{"formula": "tetragonal CaPt₂ZnSi", "sg": "P4/nmm, #129", "xc": "r²SCAN+D3(BJ)", "near-Fermi-level density of states (DOS, window half-width ≈ 0.2 eV) [states/eV per atom]": 0.425}
{"formula": "orthorhombic MnCo₂Zn₃", "sg": "Cmmm, #65", "xc": "r2SCAN", "near-Fermi-level density of states (DOS, window half-width ≈ 0.2 eV) [states/eV per atom]": 0.485, "spin polarisation in the vicinity of the Fermi level [%]": -50.30, "max. atomic spin moment ms [μB]": 3.449}
{"formula": "hexagonal NiAuAg₃In", "sg": "P6̄m2, #187", "xc": "PBEsol", "near-Fermi-level density of states (DOS, window half-width ≈ 0.2 eV) [states/eV per atom]": 0.417}
{"formula": "tetragonal Ta₂FeCu", "sg": "P4/mmm, #123", "case": "on the lattice of Hf2FeCu", "xc": "r²SCAN-L", "near-Fermi-level density of states (DOS, window half-width ≈ 0.2 eV) [states/eV per atom]": 0.840, "spin polarisation in the vicinity of the Fermi level [%]": 38.36, "max. atomic spin moment ms [μB]": 1.563}